Calculated properties

Formula, Symmetry, Case, Functional, Remark, Result, expt.
Ba6AlSbAs, P-6, -, PET-OMat-S (machine-learned potential), -, elastic modulus C44 15.22 GPa; ν_VRH 0.286; aggregate compressional wave velocity V_P 2.796 km s⁻¹; transverse acoustic velocity v_T in polycrystalline form 1.531 km s⁻¹; Debye temperature derived from elastic moduli 146.1 K, -
MnF3 (manganese trifluoride), Pm-3m, alternating spin-up and spin-down (111) planes, vdW-DF-cx, -, magnetic moment per atom 0.0 μB per atom, -
PtWSe4, R-3m, -, LDA, doubtful: it includes the strain energy of another functional's geometry, formation enthalpy -0.2 eV atom⁻¹, -
ZnTe, F-43m, -, HSE06, -, calculated electronic band gap 2.1 eV, band gap 2.2 eV (approximate)
PdCu8, I4/mmm, -1.2% uniaxial deformation along [001], MEAM (force field), -, V/N 12 Å³ per atom, -
RbBaHgBi, F-43m, -, PBEsol, -, CBM effective mass 0.16 mₑ, -
EuAgTeF, P4/nmm, +3% uniaxial deformation along [110], r2SCANh, -, largest local magnetic moment (spin contribution) 6.619 μ_B, -
RuTi3Al4, P4/mmm, -, r²SCAN, -, density of states N(E) averaged over approximately E_F ± 0.2 eV 0.811 states/eV per atom; G_VRH 62.83 GPa; Young's modulus E in the Hill approximation 163.9 GPa; elastic modulus C11 199.9 GPa; elastic modulus C12 99.66 GPa; elastic modulus C13 125.2 GPa, -
Y7Ni2TeSe, Imm2, +1% uniaxial deformation along [001], r2SCAN+rVV10, "doubtful: the average over energy may be far from the value at the Fermi level itself, and can even change the other way", density of states N(E) averaged over approximately E_F ± 0.4 eV 0.826 states/eV per atom, -
Ca2NbO3, C2/m, -, r²SCAN, -, volumetric mass density 4.922 g cm⁻³; conventional unit cell angle β 124.3 °, -
BaAl2SnO6, R-3, -, MACE-MPA-0+D3(BJ) (machine-learned potential), -, frequency of the lowest Γ-point optical mode (negative values denote imaginary frequencies) 65.04 cm⁻¹, -
Mn5B2Ga, I4/mcm, cell parameters taken from Mn5B2Si, PBEsol, -, ⟨d_NN⟩ 2.125 Å; ⟨d⟩ from the Ga site to its 10 NNs 2.414 Å, -